Relaxed structures from a DFT study of interstitial H in amorphous In2O3 (in cells of 150 atoms)

They can include metastable forms and reference structures, such as a clean host or a free molecule. Learned potentials proposed many of the starting structures, and made any amorphous part.

A periodic cell (HIn60O90, charge +1), relaxed in HSE06:
151
Lattice="12.608 0 0 0 12.608 0 0 0 12.608" pbc="T T T"
O 5.592 8.283 0.002
In 7.496 9.35 0.158
O 11.105 7.317 0.312
O 4.117 11.277 0.426
O 9.533 0.175 0.513
O 2.3 3.112 0.458
In 11.962 5.401 0.652
In 11.121 1.557 0.798
O 6.8 0.787 0.878
O 4.115 5.422 0.917
In 6.027 6.429 1.088
O 8.251 6.692 1.143
O 2.879 8.189 1.087
In 10.622 11.013 1.32
In 4.543 3.304 1.515
O 12.054 3.31 1.514
In 8.557 4.613 1.627
In 4.523 9.461 1.649
O 9.037 9.546 1.559
O 12.101 12.524 1.585
O 6.49 10.351 1.691
O 1.771 10.935 1.844
O 9.431 2.646 1.896
O 1.216 5.655 1.896
In 1.016 9.002 1.931
In 5.339 12.33 1.947
In 10.027 7.715 2.08
O 6.47 4.467 2.158
In 8.367 0.9 2.271
In 1.406 3.479 2.329
O 11.052 5.795 2.55
O 4.437 1.535 2.624
In 3.195 6.469 2.568
O 11.639 9.178 2.612
O 5.213 7.626 2.656
O 9.59 11.848 3.122
In 0.924 12.233 3.129
O 3.243 4.135 3.183
In 7.94 10.461 3.193
O 4.342 10.913 3.165
In 10.813 3.695 3.254
O 1.427 1.625 3.432
O 7.002 12.482 3.49
O 1.599 7.812 3.557
O 8.924 4.775 3.715
In 0.224 6.164 3.743
O 0.093 4.061 4.11
O 9.407 8.089 4.054
In 6.765 4.337 4.289
In 3.446 1.512 4.452
O 10.88 1.937 4.465
O 12.247 11.194 4.459
O 7.771 2.531 4.563
O 3.928 6.506 4.672
In 5.654 7.905 4.724
O 6.883 9.72 4.733
In 11.321 9.079 4.783
O 2.268 12.13 4.917
In 10.537 12.271 5.025
In 9.401 6.319 5.143
In 0.371 2.262 5.232
O 7.017 6.219 5.231
O 11.524 6.908 5.22
In 4.097 11.064 5.171
In 6.867 0.84 5.316
O 5.175 3.466 5.33
In 3.314 4.617 5.314
O 3.982 9.026 5.532
O 4.873 0.395 5.551
O 1.497 5.881 5.59
In 2.271 7.86 5.603
In 9.417 2.614 5.802
O 2.412 2.705 5.816
O 9.931 10.323 5.77
O 8.901 0.463 6.035
O 10.243 4.567 6.182
O 0.588 9.188 6.172
In 0.815 11.401 6.242
O 12.271 0.592 6.351
In 7.969 9.904 6.488
In 12.409 5.411 6.719
O 6.299 8.411 6.835
O 0.081 3.335 7.035
O 4.139 11.033 7.34
O 6.704 1.437 7.389
In 5.318 3.094 7.438
O 3.738 4.557 7.449
In 6.885 6.527 7.383
O 9.003 6.62 7.39
O 7.224 4.439 7.604
O 2.718 7.973 7.839
In 4.555 9.081 7.803
O 7.157 11.414 7.794
O 9.559 2.452 7.899
In 5.216 0.028 7.964
O 11.989 7.025 8.001
In 2.127 3.161 8.084
In 8.651 0.448 8.175
In 11.677 1.882 8.183
In 9.434 4.634 8.187
O 1.273 10.943 8.181
O 3.799 1.709 8.271
O 8.662 9.236 8.316
In 0.705 8.863 8.365
H 6.966 4.203 8.522
O 1.362 5.19 8.529
In 10.205 7.991 8.568
O 10.767 0.122 8.653
In 3.244 6.116 8.763
O 5.333 6.722 8.784
O 0.921 1.707 9.164
O 11.189 4.153 9.336
O 11.483 9.552 9.356
O 5.694 3.332 9.475
In 1.613 12.334 9.581
O 5.465 9.441 9.715
In 7.527 10.26 9.655
In 12.466 5.852 9.846
O 5.301 0.14 10.081
O 8.548 4.814 10.099
O 8.734 12.045 10.053
O 0.828 7.787 10.248
O 2.721 3.508 10.344
In 10.939 11.472 10.252
O 10.574 6.97 10.356
In 4.28 1.994 10.461
In 5.767 7.452 10.682
O 3.478 6.659 10.849
O 2.814 10.286 10.83
In 10.044 3.39 10.939
O 7.875 8.245 10.981
In 6.807 3.778 11.093
In 4.788 11.017 11.098
O 0.234 11.947 11.076
O 2.565 0.678 11.218
O 8.301 2.298 11.25
In 1.164 2.375 11.312
In 11.678 8.64 11.398
O 11.684 2.176 11.511
O 0.628 5.063 11.643
In 8.902 6.444 11.558
In 2.376 8.347 11.57
O 6.904 10.95 11.556
In 7.858 0.299 11.772
O 6.658 5.766 11.759
O 10.513 10.304 11.934
In 2.783 4.913 11.954
O 5.151 2.981 12.159
In 1.805 11.389 12.428
O 0.731 9.348 12.503
O 9.891 4.745 12.561

A periodic cell (HIn60O90, charge +1), relaxed in r2SCAN:
151
Lattice="12.608 0 0 0 12.608 0 0 0 12.608" pbc="T T T"
O 10.937 7.281 0.212
In 7.488 9.298 0.194
O 4.152 11.248 0.438
O 9.472 0.172 0.529
O 2.312 3.112 0.517
In 11.89 5.382 0.632
In 11.06 1.561 0.812
O 6.743 0.833 0.869
O 4.104 5.362 0.92
In 6.004 6.402 1.082
O 8.206 6.676 1.143
O 2.878 8.148 1.071
In 10.613 11.028 1.282
O 12.012 3.315 1.515
O 9.067 9.553 1.535
O 12.116 12.525 1.534
In 8.479 4.569 1.585
In 4.521 3.323 1.707
In 4.504 9.441 1.657
O 1.203 5.662 1.8
O 6.498 10.279 1.755
O 1.788 10.929 1.793
O 9.394 2.647 1.887
In 1.044 8.989 1.911
In 5.342 12.293 1.963
In 10.008 7.713 2.075
O 6.415 4.452 2.206
In 8.322 0.9 2.305
In 1.36 3.472 2.349
O 11.044 5.824 2.536
In 3.209 6.451 2.616
O 11.665 9.112 2.587
O 4.426 1.506 2.688
O 5.163 7.591 2.665
O 9.599 11.841 3.131
In 0.932 12.211 3.1
O 3.186 4.187 3.237
In 7.99 10.397 3.245
O 4.298 10.896 3.178
In 10.769 3.715 3.271
O 1.412 1.615 3.439
O 6.972 12.435 3.494
O 1.653 7.786 3.554
O 8.904 4.798 3.682
In 0.229 6.184 3.705
O 9.342 8.185 4.021
O 0.077 4.074 4.099
In 6.807 4.364 4.357
O 12.251 11.166 4.434
In 3.409 1.433 4.51
O 10.858 1.928 4.451
O 7.768 2.48 4.458
In 5.654 7.92 4.731
O 3.96 6.471 4.765
In 11.334 9.102 4.766
O 6.801 9.8 4.784
O 2.286 12.106 4.9
In 10.54 12.278 5.046
O 7.056 6.326 5.126
In 9.378 6.37 5.101
In 0.344 2.244 5.227
O 11.502 6.944 5.159
In 4.143 11.028 5.202
In 6.835 0.832 5.315
O 5.2 3.448 5.33
In 3.325 4.571 5.385
O 4.858 0.373 5.631
O 1.49 5.841 5.576
In 2.283 7.813 5.638
O 3.985 9.001 5.563
In 9.366 2.614 5.785
O 9.926 10.324 5.782
O 2.406 2.654 5.872
O 8.857 0.452 6.033
O 10.285 4.565 6.097
O 0.618 9.168 6.162
In 0.826 11.377 6.236
O 12.26 0.564 6.333
In 7.951 9.914 6.52
In 12.366 5.371 6.656
O 6.326 8.388 6.88
O 0.072 3.312 7.014
O 7.392 4.448 7.204
In 6.925 6.482 7.338
O 9.059 6.67 7.309
O 6.667 1.446 7.418
In 5.66 3.32 7.45
O 4.152 10.999 7.379
O 3.795 4.408 7.521
In 4.568 9.048 7.83
O 7.13 11.417 7.843
O 9.512 2.448 7.885
O 12.062 7.013 7.936
O 2.752 7.908 7.874
In 5.185 0.035 8.016
In 2.131 3.086 8.12
In 9.375 4.634 8.094
In 8.628 0.435 8.191
In 11.63 1.921 8.197
O 1.297 10.955 8.177
O 8.709 9.26 8.328
In 0.772 8.876 8.374
O 1.402 5.122 8.528
In 10.271 8.006 8.474
O 10.748 0.113 8.576
O 3.385 1.212 8.555
In 3.279 6.026 8.808
O 5.382 6.577 8.796
O 0.821 1.804 9.253
O 11.172 4.13 9.25
O 11.528 9.55 9.312
In 1.795 12.481 9.444
O 5.523 3.169 9.508
O 5.504 9.379 9.734
In 7.576 10.237 9.695
In 12.466 5.83 9.772
O 8.593 4.899 10.035
O 8.761 12.038 10.077
O 5.427 0.144 10.185
O 0.85 7.742 10.246
In 11.011 11.495 10.193
O 10.619 6.961 10.266
In 4.197 1.872 10.535
O 2.759 3.513 10.452
In 5.801 7.393 10.675
In 6.932 3.821 10.78
O 2.856 10.27 10.808
In 10.07 3.382 10.881
O 3.479 6.616 10.885
O 0.324 11.968 10.914
O 7.895 8.211 10.996
O 8.304 2.285 11.127
In 4.828 10.964 11.113
In 11.683 8.634 11.348
O 2.554 0.691 11.362
In 1.125 2.378 11.361
O 11.636 2.132 11.515
O 0.512 4.968 11.604
In 9.008 6.486 11.574
In 2.404 8.349 11.551
O 6.931 10.909 11.6
O 6.604 5.661 11.744
In 7.804 0.302 11.752
O 10.556 10.329 11.889
H 4.874 3.909 11.996
In 2.601 4.986 12.053
O 5.227 3.038 12.239
In 1.775 11.409 12.361
O 9.853 4.701 12.535
O 0.723 9.331 12.475
O 5.58 8.244 12.605

A periodic cell (HIn60O90, charge +1), relaxed in HSE06:
151
Lattice="12.608 0 0 0 12.608 0 0 0 12.608" pbc="T T T"
O 10.922 7.288 0.213
In 7.49 9.294 0.177
O 4.169 11.231 0.434
O 9.477 0.188 0.512
O 2.245 3.106 0.509
In 11.9 5.394 0.654
O 6.747 0.787 0.846
In 11.054 1.581 0.834
O 4.083 5.345 0.929
In 5.993 6.385 1.063
O 8.197 6.648 1.127
O 2.886 8.157 1.085
In 10.592 11.042 1.266
O 11.999 3.326 1.544
O 9.066 9.55 1.527
In 8.489 4.571 1.602
In 4.525 9.427 1.649
O 12.059 12.542 1.571
In 4.521 3.325 1.722
O 6.505 10.28 1.729
O 1.745 10.956 1.764
O 9.378 2.639 1.908
O 1.203 5.653 1.85
In 1.054 9.003 1.92
In 5.328 12.292 1.955
In 10.016 7.717 2.077
O 6.422 4.446 2.208
In 8.315 0.885 2.267
In 1.352 3.476 2.361
O 11.055 5.834 2.541
In 3.201 6.452 2.61
O 11.679 9.102 2.598
O 4.408 1.501 2.677
O 5.176 7.576 2.652
O 9.574 11.841 3.116
In 0.901 12.219 3.089
O 3.184 4.154 3.241
In 7.969 10.421 3.216
O 4.319 10.879 3.167
In 10.772 3.722 3.281
O 1.389 1.611 3.446
O 6.969 12.465 3.484
O 1.645 7.79 3.554
O 8.919 4.798 3.686
In 0.231 6.184 3.722
O 9.38 8.143 4.023
O 0.071 4.077 4.116
In 6.802 4.382 4.349
O 12.235 11.181 4.432
In 3.38 1.42 4.495
O 10.853 1.947 4.465
O 7.75 2.522 4.528
O 3.947 6.465 4.734
In 5.655 7.907 4.719
In 11.329 9.094 4.758
O 6.857 9.748 4.758
O 2.273 12.09 4.882
In 10.524 12.278 5.029
O 7.059 6.316 5.143
In 9.395 6.358 5.117
In 0.342 2.256 5.239
O 11.516 6.936 5.175
In 4.123 11.026 5.184
In 6.826 0.849 5.31
O 5.212 3.511 5.361
In 3.325 4.572 5.386
O 3.992 8.997 5.536
O 4.85 0.372 5.585
O 1.497 5.851 5.593
In 2.287 7.822 5.625
In 9.374 2.622 5.794
O 9.928 10.323 5.765
O 2.408 2.655 5.861
O 8.857 0.462 6.022
O 10.274 4.569 6.128
O 0.62 9.177 6.159
In 0.811 11.385 6.221
O 12.257 0.572 6.327
In 7.962 9.907 6.507
In 12.371 5.382 6.664
O 6.322 8.389 6.861
O 0.078 3.325 7.025
O 7.371 4.481 7.321
In 6.931 6.503 7.346
O 9.062 6.67 7.322
O 4.196 10.991 7.345
O 6.636 1.444 7.405
In 5.657 3.333 7.464
O 3.783 4.409 7.538
In 4.581 9.046 7.82
O 7.158 11.423 7.813
O 9.514 2.448 7.883
O 12.053 7.01 7.943
O 2.762 7.923 7.854
In 5.175 0.036 8.005
In 2.128 3.1 8.138
In 9.37 4.638 8.122
In 8.642 0.433 8.17
In 11.629 1.933 8.191
O 1.308 10.969 8.155
O 8.698 9.246 8.324
In 0.77 8.891 8.361
O 3.373 1.21 8.55
In 10.268 8.005 8.487
O 10.752 0.137 8.601
O 1.409 5.131 8.554
In 3.274 6.052 8.796
O 5.37 6.618 8.791
O 0.812 1.805 9.249
O 11.161 4.141 9.274
O 11.523 9.554 9.302
In 1.787 12.499 9.418
O 5.533 3.139 9.521
O 5.525 9.382 9.72
In 7.57 10.261 9.661
In 12.473 5.85 9.778
O 8.609 4.909 10.078
O 8.753 12.051 10.054
O 5.389 0.111 10.159
O 0.851 7.778 10.218
In 11.034 11.489 10.178
O 10.634 6.983 10.274
In 4.197 1.856 10.53
O 2.738 3.469 10.459
In 5.826 7.39 10.668
In 6.94 3.824 10.766
O 2.889 10.214 10.837
In 10.08 3.391 10.906
O 3.449 6.589 10.881
O 0.35 11.947 10.896
O 7.902 8.175 11.016
O 8.31 2.301 11.142
In 4.844 10.942 11.115
O 2.562 0.663 11.345
In 11.695 8.637 11.349
In 1.136 2.318 11.371
O 11.653 2.157 11.553
O 0.522 5.078 11.63
In 9.051 6.491 11.598
In 2.399 8.31 11.56
O 6.953 10.899 11.574
In 7.825 0.302 11.737
O 6.522 5.629 11.73
O 10.594 10.346 11.882
H 4.914 3.909 12.021
In 2.604 4.947 12.033
O 5.194 3.015 12.258
In 1.803 11.369 12.328
O 0.732 9.291 12.484
O 9.869 4.698 12.558
O 5.591 8.232 12.595

A periodic cell (HIn60O90, charge +1), relaxed in r2SCAN:
151
Lattice="12.608 0 0 0 12.608 0 0 0 12.608" pbc="T T T"
In 7.499 9.289 0.172
O 11.12 7.277 0.284
O 4.154 11.26 0.438
O 9.505 0.149 0.485
O 2.333 3.102 0.481
In 11.958 5.352 0.619
O 6.765 0.813 0.843
In 11.094 1.537 0.78
O 4.118 5.414 0.947
In 6.012 6.423 1.087
O 8.238 6.701 1.126
O 2.873 8.158 1.087
In 10.65 11.002 1.288
O 12.053 3.284 1.496
O 9.078 9.532 1.515
O 12.145 12.516 1.533
In 4.574 3.294 1.558
In 8.536 4.601 1.615
In 4.507 9.454 1.655
O 6.51 10.271 1.735
O 1.814 10.922 1.806
O 9.418 2.634 1.879
O 1.194 5.646 1.872
In 1.026 8.995 1.91
In 5.355 12.302 1.933
In 10.042 7.701 2.056
In 8.364 0.862 2.23
O 6.458 4.463 2.176
In 1.405 3.466 2.329
O 11.019 5.767 2.527
In 3.187 6.453 2.592
O 11.647 9.163 2.589
O 4.499 1.524 2.696
O 5.174 7.617 2.658
O 9.62 11.833 3.109
In 0.979 12.221 3.103
In 10.8 3.674 3.249
O 3.232 4.133 3.208
In 8.016 10.358 3.219
O 4.325 10.928 3.182
O 1.447 1.62 3.442
O 7.011 12.41 3.43
O 1.606 7.798 3.555
O 8.91 4.75 3.728
In 0.201 6.162 3.723
O 9.343 8.169 4.007
O 0.087 4.044 4.102
In 6.777 4.366 4.332
O 12.289 11.186 4.434
In 3.475 1.49 4.505
O 10.837 1.92 4.472
O 7.718 2.49 4.539
O 3.925 6.481 4.726
In 5.644 7.929 4.71
In 11.341 9.115 4.767
O 6.795 9.822 4.762
O 2.341 12.153 4.931
In 10.56 12.302 5.015
O 7.034 6.329 5.108
In 9.379 6.359 5.108
In 6.889 0.748 5.236
In 0.364 2.235 5.233
O 11.489 6.952 5.171
In 4.169 11.046 5.198
O 5.152 3.46 5.322
In 3.261 4.589 5.336
O 3.979 9.005 5.54
O 1.46 5.855 5.585
In 2.258 7.836 5.612
O 4.953 0.42 5.727
O 9.915 10.359 5.73
In 9.357 2.655 5.793
O 2.42 2.652 5.882
O 8.826 0.451 6.029
O 10.279 4.581 6.154
O 0.6 9.182 6.168
In 0.851 11.397 6.243
O 12.259 0.566 6.329
In 7.952 9.917 6.49
In 12.358 5.374 6.705
O 6.331 8.405 6.861
O 0.073 3.307 7.017
O 7.372 4.446 7.142
In 6.915 6.494 7.32
O 9.031 6.665 7.341
O 4.126 10.98 7.345
In 5.57 3.465 7.399
O 3.73 4.474 7.493
O 6.711 1.496 7.756
In 4.557 9.034 7.8
O 7.117 11.432 7.796
O 9.504 2.417 7.887
O 2.72 7.934 7.85
In 5.127 0 8.037
O 12.033 7.014 7.978
In 2.122 3.084 8.13
In 9.319 4.617 8.132
In 8.721 0.341 8.175
In 11.615 1.942 8.215
O 1.286 10.961 8.192
O 8.752 9.314 8.292
In 0.747 8.879 8.384
O 1.353 5.133 8.518
In 10.243 7.984 8.523
O 10.801 0.086 8.577
O 3.368 1.198 8.562
H 6.598 1.941 8.655
In 3.213 6.073 8.783
O 5.354 6.581 8.754
O 0.798 1.816 9.262
O 11.123 4.132 9.279
O 11.52 9.524 9.34
O 5.639 3.03 9.423
In 1.764 12.502 9.462
O 5.494 9.381 9.695
In 7.562 10.209 9.67
In 12.45 5.803 9.825
O 8.476 4.821 10.052
O 8.782 11.988 10.063
O 5.404 0.113 10.177
In 11.014 11.466 10.212
O 2.767 3.49 10.328
O 10.578 6.936 10.323
O 0.852 7.717 10.262
In 4.201 1.868 10.604
In 5.761 7.406 10.65
O 3.517 6.63 10.85
O 2.86 10.242 10.826
In 9.976 3.362 10.892
O 7.881 8.223 10.945
O 0.31 11.949 10.927
In 6.744 3.789 10.976
O 8.22 2.267 11.133
In 4.823 10.939 11.116
In 1.091 2.455 11.346
O 2.509 0.707 11.37
In 11.693 8.614 11.373
O 11.594 2.144 11.481
In 8.9 6.426 11.528
O 0.621 4.896 11.601
In 2.396 8.326 11.578
O 6.928 10.896 11.575
In 7.804 0.277 11.722
O 6.636 5.742 11.747
O 10.551 10.297 11.903
In 2.855 4.866 11.95
O 5.111 3.054 12.148
In 1.776 11.415 12.367
O 9.859 4.718 12.529
O 0.733 9.359 12.478
O 5.57 8.268 12.585

A periodic cell (HIn60O90, charge +1), relaxed in HSE06:
151
Lattice="12.608 0 0 0 12.608 0 0 0 12.608" pbc="T T T"
In 7.499 9.29 0.152
O 11.147 7.286 0.304
O 4.17 11.247 0.432
O 9.518 0.154 0.479
O 2.3 3.107 0.479
In 11.964 5.36 0.638
O 6.781 0.764 0.825
In 11.094 1.549 0.8
O 4.107 5.403 0.944
In 6.011 6.408 1.074
O 8.242 6.682 1.116
O 2.88 8.168 1.097
In 10.643 10.999 1.289
O 12.049 3.29 1.519
O 9.069 9.526 1.51
In 4.562 3.294 1.555
In 8.547 4.605 1.631
In 4.527 9.446 1.643
O 12.096 12.527 1.569
O 6.514 10.281 1.703
O 1.781 10.95 1.78
O 9.41 2.626 1.899
O 1.206 5.633 1.9
In 1.031 9.014 1.913
In 5.346 12.304 1.922
In 10.052 7.703 2.052
In 8.364 0.851 2.201
O 6.469 4.464 2.178
In 1.403 3.462 2.34
O 11.036 5.769 2.536
In 3.184 6.461 2.58
O 5.192 7.611 2.643
O 11.652 9.186 2.586
O 4.482 1.516 2.682
O 9.598 11.831 3.102
In 0.947 12.225 3.095
O 3.235 4.093 3.207
In 7.99 10.39 3.184
O 4.354 10.911 3.173
In 10.807 3.675 3.256
O 1.425 1.611 3.449
O 7.007 12.441 3.423
O 1.585 7.804 3.549
O 8.926 4.748 3.732
In 0.21 6.154 3.735
O 9.402 8.123 4.01
O 0.087 4.041 4.112
In 6.778 4.387 4.327
O 12.278 11.2 4.438
In 3.448 1.477 4.484
O 10.835 1.93 4.484
O 7.699 2.531 4.615
O 3.908 6.477 4.681
In 5.647 7.919 4.696
O 6.859 9.766 4.736
In 11.335 9.104 4.758
O 2.329 12.136 4.916
In 10.547 12.299 5.005
O 7.04 6.328 5.118
In 9.406 6.343 5.121
In 6.884 0.767 5.231
In 0.366 2.243 5.245
O 11.515 6.937 5.188
In 4.147 11.041 5.178
In 3.268 4.589 5.329
O 5.169 3.53 5.354
O 3.981 8.997 5.515
O 1.473 5.86 5.598
In 2.256 7.843 5.596
O 4.947 0.42 5.688
O 9.926 10.355 5.727
In 9.369 2.659 5.799
O 2.428 2.656 5.864
O 8.823 0.454 6.02
O 10.273 4.578 6.179
O 0.601 9.188 6.166
In 0.837 11.402 6.234
O 12.257 0.573 6.324
In 7.967 9.914 6.479
In 12.368 5.388 6.714
O 6.32 8.41 6.841
O 0.083 3.319 7.026
O 7.355 4.487 7.231
In 6.928 6.524 7.325
O 4.167 10.973 7.311
In 5.568 3.499 7.421
O 9.04 6.66 7.353
O 3.716 4.478 7.508
O 6.678 1.493 7.75
O 2.726 7.946 7.836
In 4.564 9.033 7.791
O 7.147 11.435 7.774
O 9.505 2.414 7.88
In 5.099 0.014 8.015
O 12.022 7.009 7.993
In 2.118 3.101 8.143
In 8.731 0.342 8.16
In 11.613 1.96 8.214
In 9.311 4.615 8.153
O 1.293 10.975 8.175
O 8.726 9.277 8.288
In 0.741 8.89 8.376
O 1.356 5.143 8.545
In 10.236 7.976 8.546
O 10.801 0.115 8.607
O 3.343 1.205 8.552
H 6.566 1.93 8.646
In 3.208 6.096 8.776
O 5.348 6.612 8.751
O 0.786 1.831 9.264
O 11.11 4.135 9.297
O 11.512 9.521 9.336
O 5.635 3.016 9.436
In 1.744 12.526 9.442
In 7.551 10.225 9.637
O 5.502 9.382 9.684
In 12.448 5.816 9.833
O 8.782 11.987 10.045
O 5.347 0.087 10.141
O 8.486 4.805 10.082
O 0.848 7.741 10.247
In 11.029 11.456 10.202
O 10.575 6.947 10.346
O 2.755 3.472 10.353
In 4.194 1.859 10.604
In 5.773 7.404 10.647
O 3.494 6.616 10.849
In 9.984 3.368 10.917
O 2.886 10.204 10.851
O 0.327 11.925 10.907
In 6.742 3.766 10.987
O 7.878 8.2 10.956
In 4.833 10.928 11.113
O 8.234 2.266 11.154
O 2.502 0.696 11.356
In 1.1 2.432 11.354
In 11.7 8.613 11.383
O 11.612 2.17 11.519
In 8.891 6.41 11.534
O 6.941 10.892 11.545
O 0.617 4.954 11.618
In 2.391 8.306 11.582
In 7.842 0.266 11.717
O 6.614 5.723 11.738
O 10.587 10.31 11.905
In 2.824 4.867 11.953
O 5.121 3.007 12.163
In 1.796 11.388 12.336
O 9.865 4.719 12.547
O 0.746 9.336 12.481
O 5.584 8.254 12.579

A periodic cell (HIn60O90, charge -1), relaxed in r2SCAN:
151
Lattice="12.608 0 0 0 12.608 0 0 0 12.608" pbc="T T T"
In 7.499 9.313 0.217
O 11.194 7.316 0.311
O 4.162 11.245 0.431
O 2.307 3.084 0.476
O 9.479 0.171 0.556
In 11.969 5.365 0.622
In 11.063 1.557 0.814
O 6.757 0.831 0.919
O 4.119 5.398 0.951
In 6 6.433 1.04
O 8.243 6.718 1.115
O 2.881 8.138 1.087
In 10.63 11.034 1.31
O 12.051 3.294 1.505
O 12.129 12.534 1.537
In 4.596 3.29 1.578
In 8.535 4.626 1.606
In 4.509 9.437 1.642
O 9.083 9.567 1.565
O 6.502 10.28 1.765
O 1.794 10.918 1.783
O 9.416 2.667 1.883
O 1.216 5.639 1.877
In 1.028 8.979 1.89
In 10.052 7.716 2.046
In 5.346 12.287 1.974
O 6.464 4.478 2.178
In 8.327 0.934 2.341
In 1.41 3.458 2.332
O 11.042 5.784 2.526
In 3.21 6.437 2.606
O 5.199 7.613 2.648
O 11.663 9.172 2.589
O 4.443 1.501 2.663
O 9.601 11.877 3.135
In 0.95 12.197 3.094
O 3.241 4.104 3.218
O 4.292 10.886 3.175
In 10.797 3.705 3.262
In 8.007 10.418 3.255
O 1.421 1.599 3.431
O 6.976 12.436 3.517
O 1.619 7.8 3.554
O 8.918 4.785 3.711
In 0.224 6.158 3.726
O 9.378 8.156 4.003
O 0.1 4.045 4.096
O 10.852 1.927 4.449
O 7.76 2.48 4.435
In 6.8 4.386 4.354
O 12.243 11.193 4.421
In 3.425 1.444 4.476
O 3.944 6.452 4.706
In 5.675 7.904 4.732
In 11.325 9.102 4.764
O 6.792 9.821 4.763
O 2.294 12.085 4.898
In 10.539 12.298 5.045
O 7.061 6.331 5.143
In 9.377 6.363 5.12
In 0.352 2.232 5.224
O 11.511 6.924 5.173
In 4.156 11.002 5.205
In 6.819 0.848 5.325
O 5.21 3.444 5.336
In 3.325 4.558 5.364
O 3.983 8.962 5.549
O 4.843 0.362 5.621
O 1.485 5.836 5.593
In 2.238 7.833 5.618
O 9.886 10.343 5.72
In 9.356 2.63 5.777
O 2.41 2.634 5.86
O 8.854 0.474 6.029
O 10.285 4.541 6.128
O 0.542 9.188 6.134
In 0.818 11.382 6.224
O 12.253 0.564 6.331
In 7.935 9.933 6.517
In 12.358 5.368 6.7
O 6.376 8.425 6.838
O 0.068 3.294 7.007
O 7.37 4.496 7.179
O 9.128 6.67 7.273
O 6.643 1.45 7.408
O 4.195 10.944 7.368
In 5.658 3.349 7.458
O 3.752 4.412 7.51
In 6.953 6.555 7.485
O 2.594 7.969 7.811
In 4.561 8.965 7.823
O 7.146 11.442 7.849
O 9.481 2.443 7.889
In 5.167 0.023 8.021
O 12.036 7.01 7.985
In 2.139 3.054 8.12
In 9.316 4.627 8.123
In 8.619 0.437 8.19
In 11.6 1.942 8.205
O 1.275 10.96 8.169
O 8.774 9.336 8.315
In 0.717 8.883 8.377
O 3.361 1.173 8.549
O 1.315 5.095 8.507
In 10.235 7.977 8.527
O 10.743 0.109 8.565
O 5.032 6.874 8.589
In 3.122 6.075 8.744
O 0.785 1.793 9.248
O 11.135 4.123 9.268
H 7.38 6.796 9.295
O 11.508 9.536 9.347
In 1.78 12.493 9.437
O 5.526 3.154 9.485
O 5.574 9.421 9.705
In 7.621 10.249 9.718
In 12.438 5.801 9.832
O 8.534 4.737 10.086
O 8.779 12.059 10.098
O 5.398 0.12 10.172
In 11.003 11.5 10.2
O 2.72 3.446 10.338
O 10.579 6.936 10.334
O 0.836 7.711 10.267
In 5.889 7.413 10.524
In 4.209 1.872 10.596
O 3.473 6.566 10.847
O 2.891 10.205 10.81
In 10 3.361 10.91
O 0.326 11.927 10.895
In 6.756 3.756 10.977
O 8.017 8.332 11.061
In 4.848 10.932 11.106
O 8.242 2.275 11.24
In 1.082 2.415 11.345
O 2.518 0.682 11.361
In 11.696 8.638 11.374
O 11.589 2.112 11.498
In 8.874 6.423 11.492
O 0.603 4.888 11.601
In 2.421 8.285 11.562
O 6.941 10.937 11.623
O 6.657 5.74 11.721
In 7.806 0.296 11.794
In 2.853 4.835 11.945
O 10.584 10.343 11.917
O 5.111 3.041 12.175
In 1.803 11.387 12.338
O 9.885 4.751 12.535
O 5.58 8.256 12.52
O 0.769 9.351 12.455
